Simulation summary

- decomposition of SiH₂N(CH₃)₂* into SiHN(CH₃)₂* and H* over the Mo/Si-terminated (110) facet of MoSi₂ in its tetragonal phase: rev-vdW-DF2 d_TS(Si-H), breaking bond 2.43 Å, TS imaginary mode frequency with a frozen slab (absolute value) 274 cm-1, q_Bader(ads) at the TS -0.24 e, ZPE correction to E_a,fwd -0.12 eV
- dissociation of adsorbed SiH₃Cl into adsorbed SiH₂Cl and H on CH₂CHCH₂-precovered Co/Si-terminated CoSi(100) (3.4 CH₂CHCH₂/nm²), slab cell with a surface area of 1.17 nm²: rev-vdW-DF2 (remark: the layer rearranges into a higher form than its reference, and a lower one may exist) d_TS(Si-H), breaking bond 2.59 Å, TS imaginary mode frequency with a frozen slab (absolute value) 435 cm-1, q_Bader(ads) at the TS -0.33 e, ZPE correction to E_a,fwd -0.06 eV
- SiH₃Cl* dissociation into SiH₂Cl* and H* on Si-terminated NiSi₂(111) with 9.5 preadsorbed Cl atoms per nm², slab cell with a surface area of 1.15 nm²: rev-vdW-DF2 (remark: the surface itself rearranges; the layer rearranges into a higher form than its reference, and a lower one may exist) d_TS(Si-H), breaking bond 2.00 Å, TS imaginary mode frequency with a frozen slab (absolute value) 997 cm-1, q_Bader(ads) at the TS -0.17 e, ZPE correction to E_a,fwd -0.07 eV